compound  space group  system  functional  remark  result
V2CuO6  Pbcn  -  r2SCAN  -  calculated band gap 0.82 eV
Ni12Zn6GdNaO32  Cm  -  HSE06  the magnetic order is undecided  magnetization M 0.13 Bohr magnetons per atom
MoNb5Sb4Te10  Fmm2  H in an interstitial position  r2SCAN+rVV10  -  binding energy of a single interstitial H atom -0.81 eV; relaxation volume Ω_rel of an interstitial hydrogen atom 2.9 Å3; net cell magnetic moment change ΔM for one added H atom -0.99 μB
Ti3O3N2  Immm  -  HSE06  -  calculated min. direct gap 2.51 eV; ρ_calc 3.79 g/cm3; decomposition energy (negative if stable) 194 meV/atom